Computed values

Ir1 Si1 Ta1 [Pnma], antimony replacing silicon, 1 in every 8 substituted
functional: r²SCAN
substitution energy E_sub: 2.97 eV

TiRu2Pt2Al3 [P4mm], (110) surface, 6.5 Å film
functional: HSE06
calculated E_g: 0.00 eV

Ca2 Co1 In8 [P4/mmm], neutral indium interstitial, 33-atom supercell, elemental reference states
functional: r²SCAN
formation energy E_f: 1.88 eV

MgTiTa2O8 [C2], neutral O vacancy (next to 1 Ta and 1 Ti), 24-atom cell
functional: SCAN+rVV10
calculated largest gap near E_F: 2.597 eV
calculated occupied-unoccupied gap: 0.443 eV

Mo1 O2 Sc1 [R-3m], (11-20) surface plane, film thickness 6.0 Å
functional: HSE06
calculated E_g: 0.32 eV

C1 Nb2 [Pnma]
functional: PBEsol
electronic DOS in a window of about ±0.4 eV centered on the Fermi energy: 0.477 states/eV per atom

In2 Li3 [R-3m], (10-11) surface plane, film thickness 3.9 Å
functional: PBEsol
electronic DOS in a window of about ±0.2 eV centered on the Fermi energy: 0.693 states/eV per atom

Cd5 S1 Se4 [I-4m2], (100) surface plane, film thickness 4.3 Å
functional: SCAN+rVV10
electron affinity χ: 3.79 eV

Al6BP7 [R3m], neutral Al vacancy (site 6 of 6), 56-atom cell
functional: r²SCAN
remark: doubtful: the moment doesn't fit the electron count, so bands are partly filled on this k-mesh
total spin moment m_s of the cell: 1.212 μ_B
maximum spin magnetic moment on a single atom: 0.190 μ_B

ZrVO4F [C2/m], neutral F vacancy, 28-atom cell
functional: LDA
total spin moment m_s of the cell: 0.983 μ_B
maximum spin magnetic moment on a single atom: 0.342 μ_B

Br1 Li1 O2 Po1 [P21/m], (001) surface plane, film thickness 21.5 Å
functional: PBEsol
γ_surf: 0.79 J/m2

S3 Te1 W2 [R3m]
functional: r2SCAN+D3(BJ)
B_0: 58 GPa

Rh1 Sb1 Ta6 [P-4m2]
functional: r²SCAN
lattice parameter a: 5.206 Å
lattice constant c: 10.43 Å
mass density: 15.39 g/cm³
average nearest-neighbour interatomic distance: 2.647 Å
average distance from Rh to its 12 nearest neighbors: 2.891 Å

Al5 Co2 Ta1 [I4/mmm]
functional: PBEsol
ΔE_f: -0.46 eV atom⁻¹

Bi9 La2 Sr1 [P4/mmm], neutral missing bismuth atom (site 3 of 4), 24-atom supercell
functional: r²SCAN
electronic DOS in a window of about ±0.4 eV centered on the Fermi energy: 0.533 states/eV per atom

Pd3Ni, (0001) film, about 9 Å thick, with Zn for the outermost Pd
functional: PBEsol
average nearest-neighbour interatomic distance: 2.566 Å
thickness between the outermost atoms: 6.374 Å
shortest interatomic distance between a substituted site and the remainder of the film: 2.577 Å